DFT results

A (0001)-oriented surface of rhombohedral Mg2Pt3O8 (R-3m) (14.5 Å slab) was studied in DFT-PBEsol, where its mean distance to the nearest neighbour equals 2.011 Å, its distance between the film's outermost nuclei equals 11.94 Å and its shortest distance between two atoms equals 1.919 Å.
Si substituting for Al in LaYAl2O6 (R32) (1 in 8) was studied in DFT-PBEsol, where its lattice constant a equals 5.282 Å, its lattice constant c equals 12.88 Å, its mean distance from the doped site to its 6 nearest neighbours equals 1.800 Å and its change in volume per atom equals -0.834 %.
Within WC, a (010)-oriented surface of monoclinic MgCdZn2Te4 (Cm) (9.0 Å slab) is found to have an ionization potential of 5.44 eV.
A (11-20)-oriented surface of rhombohedral LiGaSe2 (R3m) (8.1 Å slab) was studied in DFT-PBEsol (remark: doubtful: it includes the strain energy of another functional's geometry), where its surface energy equals 0.26 J/m².